With r²SCAN+rVV10, we obtain for Y₄BiP₂ (space group Cmcm, no. 63) a number of 4d electrons per yttrium atom in filled states of 2.1, a number of 6s electrons per bismuth atom in filled states of 1.6, a barycentre of the filled part of the Bi 6s band referenced to the Fermi energy of -11.25 eV, a number of 6p electrons per bismuth atom in filled states of 3.8, a barycentre of the filled part of the Bi 6p band referenced to the Fermi energy of -2.76 eV and a number of 3p electrons per phosphorus atom in filled states of 3.9. Calculations on Mn₃Ir₄Ga (space group Pmmm, no. 47) with DFT-r2SCAN yield a number of 4p electrons per gallium atom in filled states of 2.4 and a barycentre of the filled part of the Ga 4p band referenced to the Fermi energy of -4.74 eV. With DFT-r2SCAN, we obtain for Rb₃Sc(OH)₆ (space group R-3c, no. 167) a number of 4p electrons per rubidium atom in filled states of 6.0, a rubidium 4p band centre (filled states only, valence band top at zero) of -8.65 eV, a number of 3d electrons per scandium atom in filled states of 1.2, a scandium 3d band centre (filled states only, valence band top at zero) of -1.97 eV, a number of 2p electrons per oxygen atom in filled states of 5.1 and an oxygen 2p band centre (filled states only, valence band top at zero) of -1.61 eV. With DFT-r2SCAN, we obtain for AgCuP₂O₆ (space group C2/c, no. 15) a number of 4d electrons per silver atom in filled states of 9.9, a silver 4d band centre (filled states only, valence band top at zero) of -2.34 eV, a number of 3d electrons per copper atom in filled states of 9.7, a copper 3d band centre (filled states only, valence band top at zero) of -0.40 eV, a number of 3p electrons per phosphorus atom in filled states of 1.0 and a phosphorus 3p band centre (filled states only, valence band top at zero) of -7.61 eV. Calculations on Rh2PtIn3 (space group P-3m1) with DFT-r2SCAN yield a number of 4d electrons per rhodium atom in filled states of 8.5, a barycentre of the filled part of the Rh 4d band referenced to the Fermi energy of -2.39 eV, a number of 5d electrons per platinum atom in filled states of 9.1, a barycentre of the filled part of the Pt 5d band referenced to the Fermi energy of -3.72 eV, a number of 5s electrons per indium atom in filled states of 0.9 and a barycentre of the filled part of the In 5s band referenced to the Fermi energy of -7.13 eV. Calculations on Ca₃Rh₂H₁₂ (space group P-3m1, no. 164) with DFT-r2SCAN yield a number of 4d electrons per rhodium atom in filled states of 8.4, a rhodium 4d band centre (filled states only, valence band top at zero) of -1.49 eV, a number of 1s electrons per hydrogen atom in filled states of 1.3 and a hydrogen 1s band centre (filled states only, valence band top at zero) of -2.28 eV. With DFT-r2SCAN, we obtain for Sm₂Rh₃Ge₅ (space group Ibam, no. 72) a number of 4p electrons per germanium atom in filled states of 2.7 and a barycentre of the filled part of the Ge 4p band referenced to the Fermi energy of -3.55 eV. Calculations on RaSnF4 (space group P4/nmm) with r²SCAN+rVV10 yield a number of 5s electrons per tin atom in filled states of 1.6, a tin 5s band centre (filled states only, valence band top at zero) of -3.12 eV, a number of 5p electrons per tin atom in filled states of 1.0, a tin 5p band centre (filled states only, valence band top at zero) of -3.23 eV, a number of 2p electrons per fluorine atom in filled states of 5.7 and a fluorine 2p band centre (filled states only, valence band top at zero) of -3.45 eV.